Computed values

1. ordered BaSn0.75Ge2.25 (space group Cm), under uniaxial strain of +1.6% in the [001] direction: PET-OMat-S (machine-learned potential) cell volume per atom 27.4 Å³/atom
2. TaFeLaBaO6 (space group I-4), under uniaxial strain of -2.4% in the [100] direction: PBEsol net spin moment 0.40 Bohr magnetons per atom
3. AlCoCu2O4 (space group P-3m1): MS-PBEl calculated energy gap 1.36 eV
4. CuNb3 (space group Pm-3n), same cell size and shape as Nb3Au: PBEsol calculated energy gap 0.00 eV
5. Sn6ScMg (space group P4/mmm): PBEsol (remark: without LO-TO splitting) maximum zone-center phonon frequency (no LO-TO splitting) 164 cm⁻¹
6. Fe2PdTe4 (space group C2/m), up-up-down-down magnetic structure: LDA (VWN) net spin moment 0.00 Bohr magnetons per atom
7. SnGe4Pb7 (space group P3m1): r2SCAN near-Fermi-level density of states (DOS, window half-width ≈ 0.4 eV) 0.521 states/eV per atom
8. MgCd3Te4 (space group Pc): vdW-DF-C09 (remark: doubtful: it includes the strain energy of another functional's geometry) ΔE relative to the I-42m configuration -0.386 meV atom⁻¹